Calculated properties

| Compound | System | Theory | Remark | log10 of the equilibrium fractional coverage by the intact molecule at 250 °C, ignoring reactions |
|---|---|---|---|---|
| amorphous SiO2 with 4.1 OH/nm² | HfI4 adsorbed, supercell area 1.45 nm², p_gas = 10 Pa | transition-state theory on rev-vdW-DF2//r2SCAN+rVV10 | not checked against measurements; one patch of a glass that a learned potential made; the reference surface relaxed to a lower form; the slab has a lower form | -4.9 |